Computed values

InAl5Sb6 [P31m]
functional: PBEsol0
calculated band gap: 2.1 eV

InRuSc(10-10) [P-62m], t_film = 17.5 Å
functional: DFT-HSE06
calculated band gap: 0.0 eV

VMn2Ca2O8 [C2]
functional: DFT-r2SCAN
calculated band gap: 0.7 eV

RuRhAlSi [F-43m], (110) surface, 8.3 Å film
functional: DFT-HSE06
calculated band gap: 0.0 eV

Bi2LaSb2(100) [Cmcm], t_film = 9.0 Å
functional: DFT (LDA)
calculated band gap: 0.0 eV

Pt2CaGeSi(100) [P4/nmm], t_film = 6.4 Å
functional: rev-vdW-DF2
calculated band gap: 0.0 eV

Y2CS [P6_3/mmc]
functional: r²SCAN+rVV10
calculated band gap: 0.3 eV

MnNa2Br2Cl2 [Pmm2]
functional: r²SCANh
calculated band gap: 4.5 eV